## C14H14CuN8O12 (P-1)
r2SCAN+rVV10 results
nearest-neighbour bond length d(O–H): 0.98 Å
nearest-neighbour bond length d(N–H): 1.04 Å
nearest-neighbour bond length d(C–H): 1.08 Å
nearest-neighbour bond length d(O–N): 1.23 Å
nearest-neighbour bond length d(C–N): 1.32 Å
nearest-neighbour bond length d(Cu–N): 1.98 Å

## RaLaZnAmO5 (Fmmm)
r²SCAN results
nearest-neighbour bond length d(Zn–O): 1.95 Å
nearest-neighbour bond length d(Am–O): 2.30 Å
nearest-neighbour bond length d(La–O): 2.36 Å
nearest-neighbour bond length d(Ra–O): 2.92 Å

## tetragonal Ga1 Ge4 La2 Pt3 (P-4m2, No. 115)
r²SCAN results
nearest-neighbour bond length d(Pt–Ge): 2.48 Å
nearest-neighbour bond length d(Ga–Ge): 2.60 Å
nearest-neighbour bond length d(La–Ge): 3.32 Å

## monoclinic Bi2 Ca1 Pd2 (P2_1/m, No. 11)
r²SCAN results
nearest-neighbour bond length d(Pd–Bi): 2.73 Å
nearest-neighbour bond length d(Ca–Pd): 3.04 Å

## Na3ThTi2Te6 (C2/m)
r2SCAN+rVV10 results
nearest-neighbour bond length d(Ti–Te): 2.88 Å
nearest-neighbour bond length d(Na–Te): 3.09 Å
nearest-neighbour bond length d(Th–Te): 3.09 Å

## monoclinic Ag4 Ba3 Zn2 (C2/m, No. 12)
r²SCAN results
nearest-neighbour bond length d(Ag–Zn): 2.67 Å
nearest-neighbour bond length d(Ba–Ag): 3.50 Å

## hexagonal Mn2 Ti1 (P6_3/mmc, No. 194)
r²SCAN results
NN Mn–Mn separation: 2.41 Å
NN Ti–Ti separation: 2.85 Å

## cubic Al1 S8 Ta4 (F-43m, No. 216)
r²SCAN results
nearest-neighbour bond length d(Al–S): 2.29 Å
nearest-neighbour bond length d(Ta–S): 2.40 Å

## monoclinic C18H13FO2 (P2_1, No. 4)
r2SCAN+rVV10 results
nearest-neighbour bond length d(H–O): 0.98 Å
nearest-neighbour bond length d(C–H): 1.08 Å
nearest-neighbour bond length d(C–O): 1.23 Å
nearest-neighbour bond length d(C–F): 1.36 Å
NN C–C separation: 1.37 Å

## tetragonal Fe1 La2 Sn1 Y1 (P4/mmm, No. 123)
r²SCAN results
nearest-neighbour bond length d(La–Fe): 2.52 Å
nearest-neighbour bond length d(Y–Fe): 2.72 Å
nearest-neighbour bond length d(Y–Sn): 3.56 Å

## Sc2ZrCo9 (R-3m)
r²SCAN results
NN Co–Co separation: 2.40 Å
nearest-neighbour bond length d(Sc–Co): 2.78 Å
nearest-neighbour bond length d(Zr–Co): 2.79 Å

## monoclinic C12H10Br2O6 (P2_1/c, No. 14)
r2SCAN+rVV10 results
nearest-neighbour bond length d(C–H): 1.09 Å
nearest-neighbour bond length d(C–O): 1.21 Å
NN C–C separation: 1.34 Å
nearest-neighbour bond length d(C–Br): 1.87 Å